DFT results

ZrRh$_3$Ge$_2$ (space group P6$_3$/mmc), $\mathrm{V_{Rh}}$[0] defect (11-fold site), 36-atom cell; mBEEF; D(E) averaged from about 0.4 eV below to about 0.4 eV above E$_F$: 0.403 states/eV per atom